r2SCAN+rVV10 run on amorphous SiO2 bearing 4.1 OH groups per square nanometer, C atom (in a molecule with no bond to the surface; bonded to O and Mo; one of 6 alike) of intact adsorbed Mo(CO)6, coverage 0.69 per nm² (remark: one small patch, and a learned potential made the glass; the surface is metastable, as it has a lower form) finished: C–O bond length = 1.14 Å, C–Mo bond length = 2.07 Å, Δz above the uppermost heavy atom of the adsorbate-free surface = -1.2 Å
rev-vdW-DF2 run on AlH3Cl/Rh(111) adsorption system finished: total net Bader charge summed over the adsorbate atoms = 0.72 e, ΔWF on adsorption, 1.01 nm² per adsorbate = 0.27 eV, highest unscaled harmonic adsorbate frequency ω_max = 1849 1/cm
r2SCAN+rVV10 run on Ru(0001) surface with a 1/4 ML p(2×2) oxygen adlayer in hcp hollow sites, surface Ru atom (bonded to H and 9 Ru, and to C of the adsorbate; 1.2 Å below the adsorbate-free surface's top heavy atom) beside intact adsorbed CH2, coverage 0.99 per nm² finished: Ru–H bond length = 1.83 Å, minimum Ru–Ru bond length = 2.58 Å, maximum Ru–Ru bond length = 2.72 Å, Ru–C(ads) bond length = 2.19 Å
HSE06 on r2SCAN geometries run on hexagonal Si (P6_3/mmc), growth-type intrinsic stacking fault (I1) on (0001) (remark: not checked against measurements) finished: fault energy per unit area = -39.2 mJ/m²
r2SCAN meta-GGA run on amorphous InGaZnO4 (cooled at 270 K/ps), Zn atom (neighbours O at 1.92, 1.97 and 1.98 Å; nearest metal Zn at 2.82 Å; 2.09 Å from the defect) at an O vacancy (charge +1; the missing O was bonded to 1 In, 1 Ga and 2 Zn; nearest metals Ga at 1.6 Å, Zn at 2.1 Å, In at 2.3 Å, Zn at 2.7 Å and Ga at 3.4 Å) (remark: not checked against measurements; a learned potential made the glass; the structure isn't a minimum in HSE06; the isotropic part lacks core polarization; this form is never the stable one in HSE06) finished: ⁶⁷Zn isotropic hf coupling = 101 MHz, principal value of A(⁶⁷Zn) with the smallest magnitude = 92.0 MHz, principal ⁶⁷Zn hyperfine coupling constant of intermediate magnitude = 95.0 MHz, principal ⁶⁷Zn HFCC (largest in magnitude) = 115 MHz
PBEsol on r2SCAN geometries run on GaP (P63mc), inversion domain boundary of the type IDB* on (11-20) (remark: not checked against measurements) finished: fault energy per unit area = 283 mJ/m²
DFT (PBEsol) run on Nb (Im-3m), in shear on (110) along [1-11], other stresses relaxed finished: true (Cauchy) shear stress when sheared by 10.5% = 4.00 GPa, true (Cauchy) shear stress when sheared by 14% = 5.69 GPa, true (Cauchy) shear stress when sheared by 17.5% = 7.06 GPa, true (Cauchy) shear stress when sheared by 21% = 7.72 GPa, true (Cauchy) shear stress when sheared by 22.8% = 7.69 GPa, true (Cauchy) shear stress when sheared by 24.5% = 7.28 GPa
r2SCAN+rVV10//rev-vdW-DF2 run on reaction MoO2F2(g) + (CH3)2NNH2(g) → Mo(s) + 2 HCN(g) + 2 H2O(g) + 2 HF(g) (remark: this method missed its lab check, putting depositions too far uphill) finished: electronic energy change of the reaction, ΔE = 3.65 eV, reaction free energy at 200 °C with each gas at 1 bar = 0.59 eV, reaction free energy at 300 °C with each gas at 1 bar = 0.01 eV, reaction free energy at 400 °C with each gas at 1 bar = -0.57 eV
one-shot HSE06 on r2SCAN+rVV10 orbitals and geometries run on free-standing (112) slab of tetragonal (P42/nmc) HfO2 with 8 cation layers, indexed on a 3.6 × 3.6 × 5.2 Å cell, with 5 H2O taken up on each face per 36 Å² cell (remark: the same calculation in r2SCAN+rVV10 missed its lab check; the film left that phase as it relaxed, and what it became depends on the search) finished: integral adsorption energy per H2O, starting from the uncovered film (negative for exothermic uptake) = -1.210 eV
TASK on r2SCAN geometries run on B-doped 4H-SiC (P6₃mc, 1.0×10²¹ cm⁻³, 2.08% of C sites substituted), periodic array of neutral dopants, site beside 4 Si (quasi-cubic), at the undoped r2SCAN lattice, site symmetry 3m, no spin-orbit coupling (remark: not checked against measurements; another form is close in energy, and other methods may prefer it) finished: spin-down (minority) shift on doping of the lowest branch of the split conduction band edge = 0.029 eV, spectral weight w of the lowest-lying sublevel of the minority-spin conduction-band edge = 65 %, shift of the second-lowest minority-spin CBM-derived level upon doping = 0.131 eV, spectral weight of the second-lowest CBM-derived level (minority spin) = 29 %
rev-vdW-DF2 run on CCN* dissociation into CN* and C* on the Al/Co-terminated CoAl(110) surface finished: C···C distance in the TS, breaking bond = 1.68 Å, TS imaginary mode frequency with a frozen slab (absolute value) = 322 1/cm, net charge on the adsorbate at the saddle point (Bader partitioning) = -1.65 e, ZPE correction to the forward barrier = -0.05 eV
harmonic transition-state theory on rev-vdW-DF2 run on Cl atom transfer from adsorbed SiCl4 to the Si-terminated (112) surface of tetragonal WSi2, leaving SiCl3* (remark: this method missed its lab check on barriers; the saddle is mainly another motion than the bond's breaking) finished: log10 of the forward rate constant in s⁻¹ at 200 °C = 7.7, log10 of the forward rate constant in s⁻¹ at 300 °C = 8.5, log10 of the forward rate constant in s⁻¹ at 400 °C = 9.1, log10 of the site-normalized backward rate constant in s⁻¹ at unit coverages, 300 °C = -4.9, log10 of the reaction probability per gas-surface collision at 300 °C = -4.0